Computed values

DFT-r2SCAN gives PdPt5 intermetallic (space group P4/mmm, #123) a universal anisotropy index of 0.40.
r2SCAN with spin–orbit coupling predicts that Fe2RhAl4 (space group P2/m) has an orbital moments (spins along [−0.72 0 1], Fe) of 0.052 μB and an orbital moments (spins along b, Fe) of 0.052 μB.
r2SCAN with spin–orbit coupling gives mobile holes (h⁺) in Cu3Ta7O19 (copper tantalum oxide) (space group P6_3/m, #176) (remark: The undoped crystal's own electrons and holes change the coefficient by 10 μV/K or more up to 10¹⁸ per cm³ at 900 K, and the second set's often at heavier doping and lower temperature too. Those values hang on the gap, and on giving electrons and holes the same relaxation time. r2SCAN usually makes a gap too narrow. In the DFT code and without spin-orbit coupling, HSE06 gives these bands a gap of 2.45 eV) a highest power factor over relaxation time (300 K) of 8.5 ×10¹⁰ W/(m K² s), a highest power factor over relaxation time (600 K) of 13 ×10¹⁰ W/(m K² s) and a highest power factor over relaxation time (900 K) of 15 ×10¹⁰ W/(m K² s).
r2SCAN+rVV10 predicts that Y3As2 (yttrium arsenide) (space group Pnma, #62) has a mean Bader charge (Y) of 1.40 e and a mean Bader charge (As) of -2.10 e.
DFT-r2SCAN gives Sr2ZrIrO6 (strontium zirconium iridium oxide) (space group I4/m, #87) a Curie temperature of 233 K, a spin wave stiffness of 631 meV Å² and an exchange stiffness of 1.9 pJ/m.
DFT-HSE06 gives interstitial Mo (Mo_i) diffusion in α-quartz GeO2 (space group P3_121, #152) (q=+2, unpaired electrons: 2) a migration barrier (along [0 0 1]) of 1.12 eV.
r2SCAN with spin–orbit coupling gives Mn2FeRh (space group I-4m2) a magnetic anisotropy constant of 0.15 MJ/m³, a magnetic anisotropy energy of 0.017 meV per magnetic atom, a magnetic anisotropy field of 0.52 T, a magnetic hardness parameter of 0.61 and a bound on the energy product of 99 kJ/m³.
DFT-HSE06 predicts that Zn vacancy in ZnSnSbAs (space group Cc) (remark: further charges may be stable) has a transition level above valence band (0/-2) of 0.14 eV and a transition level below conduction band (0/-2) of 0.37 eV.